Computed values

DFT-r2SCAN gives B-doped wurtzite AlN with B on 8.33% of cation sites ((0001) film at +2% biaxial strain, one quasi-random Al44B4N48 cell, uniform polarization reversal through the layered hexagonal structure) a ½ΔP on switching, c-axis component of 129.6 μC/cm2.
DFT-PBEsol predicts that wurtzite GaN with Sc on 33.3% of the cation sites ((0001) film at -3% biaxial strain, one quasi-random Ga32Sc16N48 cell, uniform polarization reversal through the layered hexagonal structure) has a ½ΔP on switching, c-axis component of 131.7 μC/cm2.
DFT-PBEsol predicts that wurtzite Al0.67Sc0.33N with Y on 4.17% of the cation sites (stress-free, one quasi-random Al30Sc16Y2N48 cell, uniform polarization reversal through the layered hexagonal structure) has a ½ΔP on switching, c-axis component of 103.3 μC/cm2.
DFT-PBEsol predicts that Y-doped wurtzite GaN with Y on 16.7% of cation sites ((0001) film at +1% biaxial strain, one quasi-random Ga40Y8N48 cell, uniform polarization reversal through the layered hexagonal structure) has a ½ΔP on switching, c-axis component of 115.8 μC/cm2.
DFT-r2SCAN predicts that wurtzite GaN with Y on 8.33% of the cation sites ((0001) film at -2% biaxial strain, one quasi-random Ga44Y4N48 cell, uniform polarization reversal through the layered hexagonal structure) has a ½ΔP on switching, c-axis component of 135.4 μC/cm2.
DFT-PBEsol predicts that wurtzite GaN with 25% Sc on the cation sublattice, the Sc atoms occupying only every other basal plane (stress-free, Ga36Sc12N48 cell, uniform polarization reversal through the layered hexagonal structure) has a ½ΔP on switching, c-axis component of 122.0 μC/cm2.
DFT-PBEsol predicts that wz-ZnO ((0001) film at -2% biaxial strain, uniform polarization reversal through the layered hexagonal structure) has a ½ΔP on switching, c-axis component of 94.4 μC/cm2.
DFT-PBEsol predicts that Sc-doped wurtzite GaN with Sc on 16.7% of cation sites ((0001) film at -2% biaxial strain, one quasi-random Ga40Sc8N48 cell, uniform polarization reversal through the layered hexagonal structure) has a ½ΔP on switching, c-axis component of 135.0 μC/cm2.
DFT-r2SCAN gives Y-doped wurtzite Al0.67Sc0.33N with Y on 8.33% of cation sites ((0001) film at -1% biaxial strain, one quasi-random Al28Sc16Y4N48 cell, uniform polarization reversal through the layered hexagonal structure) a ½ΔP on switching, c-axis component of 109.1 μC/cm2.
r2SCAN+rVV10 predicts that Ga-doped wurtzite Al0.75Sc0.25N with Ga on 8.33% of cation sites ((0001) film at +3% biaxial strain, one quasi-random Al32Sc12Ga4N48 cell, uniform polarization reversal through the layered hexagonal structure) has a ½ΔP on switching, c-axis component of 98.7 μC/cm2, an anion switching displacement relative to the cations (mean) of 0.918 Å and an anion effective charge Z_eff averaged over its displacement of -3.11 e.
DFT-r2SCAN gives wurtzite Al0.67Sc0.33N with B on 4.17% of the cation sites (stress-free, one quasi-random Al30Sc16B2N48 cell, uniform polarization reversal through the layered hexagonal structure) a ½ΔP on switching, c-axis component of 109.5 μC/cm2.
DFT-PBEsol predicts that wurtzite Al0.75Sc0.25N with Y on 8.33% of the cation sites (stress-free, one quasi-random Al32Sc12Y4N48 cell, uniform polarization reversal through the layered hexagonal structure) has a ½ΔP on switching, c-axis component of 107.0 μC/cm2.
DFT (LDA) gives w-AlN:B with B at 16.7% of cation sites, filling adjacent (0001) cation layers successively (stress-free, Al40B8N48 cell, uniform polarization reversal through the layered hexagonal structure) a ½ΔP on switching, c-axis component of 146.5 μC/cm2.
DFT-r2SCAN predicts that Gd-doped wurtzite GaN with Gd on 8.33% of cation sites ((0001) film at +2% biaxial strain, one quasi-random Ga44Gd4N48 cell, uniform polarization reversal through the layered hexagonal structure) has a ½ΔP on switching, c-axis component of 118.9 μC/cm2.
DFT-r2SCAN gives Y-doped wurtzite AlN with Y on 16.7% of cation sites (stress-free, one quasi-random Al40Y8N48 cell, uniform polarization reversal through the layered hexagonal structure) a ½ΔP on switching, c-axis component of 119.9 μC/cm2.
DFT-r2SCAN gives Gd-doped wurtzite AlN with Gd on 16.7% of cation sites ((0001) film at -1% biaxial strain, one quasi-random Al40Gd8N48 cell, uniform polarization reversal through the layered hexagonal structure) a ½ΔP on switching, c-axis component of 126.0 μC/cm2.
DFT-PBEsol gives wurtzite Al0.75Sc0.25N in which Mg replaces 2.08% of the cations and O replaces 2.08% of the anions (stress-free, one quasi-random Al35Sc12MgN47O cell, uniform polarization reversal through the layered hexagonal structure) a ½ΔP on switching, c-axis component of 114.9 μC/cm2.
DFT (LDA) gives wurtzite ZnO with Mg on 33.3% of the cation sites ((0001) film at 0% biaxial strain, one quasi-random Zn32Mg16O48 cell, uniform polarization reversal through the layered hexagonal structure) a ½ΔP on switching, c-axis component of 84.8 μC/cm2.
DFT (LDA) predicts that Y-doped wurtzite Al0.75Sc0.25N with Y on 12.5% of cation sites (stress-free, one quasi-random Al30Sc12Y6N48 cell, uniform polarization reversal through the layered hexagonal structure) has a ½ΔP on switching, c-axis component of 101.4 μC/cm2.
DFT (LDA) predicts that Y-doped wurtzite Al0.75Sc0.25N with Y on 16.7% of cation sites ((0001) film at +3% biaxial strain, one quasi-random Al28Sc12Y8N48 cell, uniform polarization reversal through the layered hexagonal structure) has a ½ΔP on switching, c-axis component of 71.1 μC/cm2.
DFT (LDA) gives wurtzite-structure GaN alloyed with Sc at 41.7% cation-site occupancy, Sc atoms filling entire columns along c (stress-free, Ga28Sc20N48 cell, uniform polarization reversal through the layered hexagonal structure) a ½ΔP on switching, c-axis component of 112.0 μC/cm2.
DFT (LDA) gives B-doped wurtzite GaN with B on 4.17% of cation sites ((0001) film at +3% biaxial strain, one quasi-random Ga46B2N48 cell, uniform polarization reversal through the layered hexagonal structure) a ½ΔP on switching, c-axis component of 127.9 μC/cm2.
DFT (LDA) gives Mg-doped wurtzite ZnO with Mg on 16.7% of cation sites ((0001) film at +1% biaxial strain, one quasi-random Zn40Mg8O48 cell, uniform polarization reversal through the layered hexagonal structure) a ½ΔP on switching, c-axis component of 82.1 μC/cm2.
DFT-PBEsol gives wurtzite Al0.75Sc0.25N with Ga on 8.33% of the cation sites (stress-free, one quasi-random Al32Sc12Ga4N48 cell, uniform polarization reversal through the layered hexagonal structure) a ½ΔP on switching, c-axis component of 117.2 μC/cm2.
r2SCAN+rVV10 predicts that wurtzite Al0.75Sc0.25N with Ga on 16.7% of the cation sites ((0001) film at -3% biaxial strain, one quasi-random Al28Sc12Ga8N48 cell, uniform polarization reversal through the layered hexagonal structure) has a ½ΔP on switching, c-axis component of 135.6 μC/cm2, an anion switching displacement relative to the cations (mean) of 1.288 Å and an anion effective charge Z_eff averaged over its displacement of -2.90 e.
DFT-PBEsol predicts that wurtzite AlN with 25% Sc on the cation sublattice, the Sc atoms occupying only every other basal plane (stress-free, Al36Sc12N48 cell, uniform polarization reversal through the layered hexagonal structure) has a ½ΔP on switching, c-axis component of 118.3 μC/cm2.
r2SCAN+rVV10 gives Ga-doped wurtzite AlN with Ga on 50% of cation sites (stress-free, one quasi-random Al24Ga24N48 cell, uniform polarization reversal through the layered hexagonal structure) a ½ΔP on switching, c-axis component of 135.5 μC/cm2, an anion switching displacement relative to the cations (mean) of 1.235 Å and an anion effective charge Z_eff averaged over its displacement of -2.97 e.
r2SCAN+rVV10 gives wurtzite-structure AlN alloyed with B at 25% cation-site occupancy, B atoms filling entire columns along c (stress-free, Al36B12N48 cell, uniform polarization reversal through the layered hexagonal structure) a ½ΔP on switching, c-axis component of 145.6 μC/cm2, an anion switching displacement relative to the cations (mean) of 1.116 Å and an anion effective charge Z_eff averaged over its displacement of -2.98 e.
r2SCAN+rVV10 gives wurtzite GaN with Sc on 20.8% of the cation sites (stress-free, one quasi-random Ga38Sc10N48 cell, uniform polarization reversal through the layered hexagonal structure) a ½ΔP on switching, c-axis component of 123.9 μC/cm2, an anion switching displacement relative to the cations (mean) of 1.230 Å and an anion effective charge Z_eff averaged over its displacement of -2.99 e.
r2SCAN+rVV10 predicts that polar orthorhombic (Pca21) ZrO2 ((111) film at +2% biaxial strain, uniform polarization reversal with the polar and spacer layers swapping roles) (remark: not checked against measurements) has a ½ΔP on switching, c-axis component of 47.6 μC/cm2 and an out-of-plane spontaneous polarisation of 27.2 μC/cm2.
DFT-PBEsol gives Sc-doped wurtzite GaN with Sc on 50% of cation sites ((0001) film at -2% biaxial strain, one quasi-random Ga24Sc24N48 cell, uniform polarization reversal through the layered hexagonal structure) a ½ΔP on switching, c-axis component of 115.0 μC/cm2.
DFT-r2SCAN gives w-Al0.67Sc0.33N with Zn at 18.8% of the metal sites and charge-balancing vacancies at 6.25% of the N sites (stress-free, one quasi-random Al23Sc16Zn9N45 cell, uniform polarization reversal through the layered hexagonal structure) a ½ΔP on switching, c-axis component of 81.7 μC/cm2.